HgCdBeTe3 (Cm, no. 8); r2SCAN; volume per atom 30.5 Å³/atom
Cs2AsPS6 (Imm2, no. 44); r2SCAN (remark: doubtful); m_h* (harmonic average over directions) 1.577 m_e
ZnRh2Ba (11-20) surface (R3m, no. 160), 8.7 Å thick film; PBEsol; surface energy 1.27 J m⁻²
Hg2Cd2STe3 (11-20) surface (R3m, no. 160), 4.5 Å thick film; PBEsol; surface energy 0.16 J m⁻²